Magnesium-site lithium (site 1 of 2) in monoclinic ordered Mg<sub>0.8</sub>Zn<sub>0.2</sub>O (space group C2/m, no. 12) (25% Li) was studied in GGA-PBEsol, where its a-axis length equals 9.866 Å, its unit-cell edge length b equals 2.970 Å, its lattice parameter c equals 7.269 Å, its avg. dopant–NN distance (6 neighbors) equals 2.151 Å and its relative variation of the volume per atom equals -1.800 %. orthorhombic TiTaNbC<sub>3</sub> (space group Imm2, no. 44) was studied in GGA-PBE (remark: doubtful: it includes the strain energy of another functional's geometry), where its heat of formation equals -0.72 eV per atom. Tungsten-site tantalum (site 2 of 2) in hexagonal tungsten mononitride (WN) (space group P6<sub>3</sub>/mmc, no. 194) (1 in 16) was studied in GGA-PBEsol, where its average DOS within approximately ±0.4 eV of the Fermi level equals 0.336 states/eV per atom. Within r²SCAN, cubic Ni<sub>4</sub>SiGeO<sub>8</sub> (space group F-43m, no. 216) (remark: doubtful: it includes the strain energy of another functional's geometry) is found to have an energy relative to the composition-weighted average of Ni<sub>2</sub>GeO<sub>4</sub> and Ni<sub>2</sub>SiO<sub>4</sub> in their Fd-3m forms of 3.153 meV/atom. Within MEAM (force field), the (010) face of orthorhombic Mn<sub>2</sub>Fe<sub>3</sub> (space group Fmmm, no. 69) (7.8 Å film) is found to have a surface energy of 2.00 J m-2. A 2D sheet of rhombohedral bismuth telluride (Bi<sub>2</sub>Te<sub>3</sub>) (space group R-3m, no. 166) (1 layer) was studied in PBEsol+D3(BJ), where its cleaving energy equals 0.82 J m-2. Within GGA-PBEsol, the (001) face of tetragonal KO<sub>4</sub>Br (space group I4<sub>1</sub>/a, no. 88) (9.8 Å film) is found to have an E<sub>vac</sub> − E<sub>VBM</sub> of 7.61 eV. The (001) surface of NbWMo (space group Cmcm) (11.4 Å film) was studied in GGA-PBE, where its average DOS within approximately ±0.2 eV of the Fermi level equals 0.775 states/eV per atom. TiHfCN (space group P4/mmm) was studied in GGA-PBE, where its heat of formation equals -1.32 eV per atom. A 2D sheet of monoclinic ordered MoS<sub>1.5</sub>Se<sub>0.5</sub> (space group Pm, no. 6) (2 layers) was studied in DFT-LDA (remark: doubtful), where its electron affinity equals 4.42 eV. Within HSE06@PBE, Mg3H2Cl4 (space group I4/mmm) is found to have a theoretical E<sub>g</sub>^dir of 5.213 eV. Within GGA-PBEsol, rhombohedral NaLiTaNbO<sub>6</sub> (space group R3, no. 146) is found to have a hole effective mass (harmonic mean over directions) of 2.788 m_0. The (11-20) face of rhombohedral InAlPAs (space group R3m, no. 160) (4.1 Å film) was studied in GGA-PBEsol, where its E<sub>vac</sub> − E<sub>VBM</sub> equals 5.58 eV. Within r²SCAN, a neutral Hg vacancy in HgZnS2 (space group R3m) (28-atom cell) is found to have an average outward breathing displacement of the defect's nearest neighbours of -0.229 Å and a maximum atomic displacement in the host lattice of 0.308 Å. Within PET-MAD-S 1.6 (machine-learned potential), the (11-20) face of rhombohedral bismuth antimonide (BiSb) (space group R3m, no. 160) (6.7 Å film) is found to have a surface energy of 0.58 J m-2. Within HSE, a neutral vacant arsenic site in trigonal In<sub>3</sub>P<sub>2</sub>As (space group P3m1, no. 156) (24-atom cell) (remark: doubtful) is found to have a theoretical max. energy gap near E<sub>F</sub> of 0.421 eV, a M<sub>tot</sub> per cell of 0.500 μ_B and a maximum spin magnetic moment on a single atom of 0.059 μ_B.